Simulation summary

amorphous InGaZnO4 with a low mass density of 5.53 g cm⁻³, O atom (bonded to 1 In, 1 Ga and 2 Zn at 1.86 to 2.18 Å), defect-free, quenched sample 6
functional: r2SCAN
remark: such values missed their lab check; a learned potential made the glass
quadrupole coupling C_Q of ¹⁷O: -2.56 MHz
field-gradient asymmetry η: 0.16

non-crystalline Ga2O3, O atom (bonded to 3 Ga; 2.89 Å from the defect) (the higher in coupling of 2 such) at an O vacancy (charge 0; the missing O was bonded to 4 Ga; nearest metals Ga at 1.4 Å, Ga at 2.0 Å, Ga at 2.1 Å, Ga at 2.2 Å and Ga at 3.4 Å)
functional: r2SCAN
remark: such values missed their lab check; a learned potential made the glass
quadrupole coupling C_Q of ¹⁷O: 5.69 MHz
field-gradient asymmetry η: 0.62

a-InGaO (In:Ga = 1:1), O atom (bonded to 2 In and 1 Ga; 3.23 Å from the defect) at interstitial H (charge +1; as a hydroxyl; nearest metals Ga at 2.4 Å, In at 2.7 Å, In at 2.8 Å, Ga at 3.1 Å and Ga at 3.3 Å)
functional: r2SCAN
remark: such values missed their lab check; a learned potential made the glass
quadrupole coupling C_Q of ¹⁷O: 5.20 MHz
field-gradient asymmetry η: 0.12

non-crystalline In2O3, O atom (bonded to 3 In; 3.50 Å from the defect) at interstitial H (charge +1; as a hydroxyl; nearest metals In at 2.7 Å, In at 2.7 Å, In at 2.7 Å, In at 2.8 Å and In at 2.9 Å)
functional: LAK on r²SCAN geometries
remark: such values missed their lab check; a learned potential made the glass
quadrupole coupling C_Q of ¹⁷O: 3.08 MHz

amorphous In-Ga-Zn oxide (In:Ga:Zn = 4:2:3), O atom (bonded to 2 In and 1 Zn; to 3 In and 1 Zn without the defect; 2.54 Å from the defect) at an O vacancy holding one H (charge +1; as H on metal; the missing O was bonded to 1 In, 1 Ga and 2 Zn; nearest metals Ga at 1.7 Å, Zn at 2.1 Å, In at 2.5 Å, Zn at 2.8 Å and Zn at 3.5 Å)
functional: r2SCAN
remark: such values missed their lab check; a learned potential made the glass
quadrupole coupling C_Q of ¹⁷O: 4.82 MHz
field-gradient asymmetry η: 0.17

amorphous mixed oxide of indium, gallium and zinc in the atomic proportions 10:1:1, O atom (bonded to 5 In; to 4 In without the defect; 2.43 Å from the defect) at an O vacancy (charge +2; the missing O was bonded to 3 In; nearest metals In at 1.7 Å, In at 2.3 Å, In at 2.4 Å, In at 3.1 Å and In at 3.3 Å)
functional: r2SCAN
remark: such values missed their lab check; a learned potential made the glass; includes a lasting rearrangement of the glass
quadrupole coupling C_Q of ¹⁷O: -1.43 MHz
field-gradient asymmetry η: 0.76

amorphous mixed oxide of indium, gallium and zinc in the atomic proportions 2:1:1, O atom (bonded to 2 In and 1 Ga; 2.68 Å from the defect) at interstitial H (charge -1; as a hydroxyl; nearest metals Ga at 2.5 Å, Ga at 2.6 Å, In at 2.8 Å, Ga at 3.1 Å and Ga at 3.1 Å)
functional: r2SCAN
remark: such values missed their lab check; a learned potential made the glass; it may ionize in a larger cell; metals trap two of the electrons, and in HSE06 such forms are almost never as stable as charge +1; includes a lasting rearrangement of the glass
quadrupole coupling C_Q of ¹⁷O: 5.08 MHz
field-gradient asymmetry η: 0.56

amorphous In-Ga-Zn oxide (In:Ga:Zn = 3:1:1), O atom (bonded to 1 In, 1 Ga and 2 Zn; 2.92 Å from the defect) at an O vacancy holding two H (charge +2; as one H on metal and a hydroxyl; the missing O was bonded to 3 In; nearest metals In at 1.8 Å, In at 2.5 Å, In at 2.7 Å, Zn at 3.3 Å and In at 3.5 Å)
functional: LAK on r²SCAN geometries
remark: such values missed their lab check; a learned potential made the glass
quadrupole coupling C_Q of ¹⁷O: -3.04 MHz

amorphous In-Ga-Zn oxide (In:Ga:Zn = 1:3:2), O atom (neighbours Ga at 1.85 Å (which has 4 O), Ga at 1.86 Å (4 O), Zn at 2.22 Å (4 O), Zn at 2.24 Å (4 O); 2.52 Å from the defect) at an O vacancy holding one H (charge +1; as H on metal; the missing O was bonded to 1 Ga and 3 Zn; nearest metals Ga at 1.7 Å, Zn at 2.1 Å, Zn at 2.1 Å, Zn at 2.3 Å and Ga at 3.0 Å)
functional: r2SCAN
remark: such values missed their lab check; a learned potential made the glass
quadrupole coupling C_Q of ¹⁷O: 3.60 MHz
field-gradient asymmetry η: 0.73

amorphous mixed oxide of indium, gallium and zinc in the atomic proportions 3:1:2, O atom (bonded to 2 In and 1 Zn; 3.84 Å from the defect) at interstitial H (charge -1; as H on metal; nearest metals Zn at 1.8 Å, In at 1.8 Å, Ga at 2.3 Å, Zn at 2.6 Å and In at 3.5 Å)
functional: HSE06 on r²SCAN geometries
remark: such values missed their lab check; a learned potential made the glass; usually not the lowest form at this charge
quadrupole coupling C_Q of ¹⁷O: 5.22 MHz

amorphous mixed oxide of indium, gallium and zinc in the atomic proportions 2:2:1, O atom (of a hydroxyl; neighbours Ga at 2.02 Å (which has 5 O), Zn at 2.07 Å (4 O), In at 2.48 Å (6 O); H at 0.979 Å; 0.98 Å from the defect) at interstitial H (charge +1; as a hydroxyl; nearest metals Ga at 2.5 Å, Zn at 2.6 Å, In at 2.8 Å, In at 2.8 Å and In at 3.0 Å)
functional: HSE06 on r²SCAN geometries
remark: such values missed their lab check; a learned potential made the glass
quadrupole coupling C_Q of ¹⁷O: -5.79 MHz
field-gradient asymmetry η: 0.81

a-InGaO (In:Ga = 1:2), O atom (bonded to 1 In and 2 Ga; 2.54 Å from the defect) at an O vacancy holding one H (charge -1; as H on metal; the missing O was bonded to 1 In and 3 Ga; nearest metals In at 2.0 Å, Ga at 2.1 Å, Ga at 2.2 Å, Ga at 2.4 Å and Ga at 3.2 Å)
functional: HSE06 on r²SCAN geometries
remark: such values missed their lab check; a learned potential made the glass; metals trap two of the electrons, and in HSE06 such forms are almost never as stable as charge +1
quadrupole coupling C_Q of ¹⁷O: 5.56 MHz